First-principles data

PBE predicts that silicon at the aluminum position (4-fold site) in Al2In2Ba (Imm2, No. 44) (25% Si doping) has a density of states within about 0.4 eV of the Fermi energy of 0.335 states/eV per atom.
rev-vdW-DF2 predicts that HfNbTe4 (P-6m2, No. 187) has an a-axis lattice constant of 3.777 Å and a lattice parameter c of 13.86 Å.
LDA gives the (100) surface of ZrO2 (P42/nmc) (3.6 Å film) an EA of 3.0 eV. In the lab, ZrO2 (phase not stated) shows an electron affinity of 2.4 eV.
PBE+D3(BJ) gives ordered GaP0.2As0.8 (R3m, No. 160) a calculated largest E_g near the Fermi energy of 0.747 eV and a calculated E_LUMO − E_HOMO of 0.747 eV. As measured, GaP0.2As0.8 (alloy, F-43m) has a band gap of 1.67 eV (polycrystal, 1e+17 carriers per cm³, 300 K, direct, electroreflectance).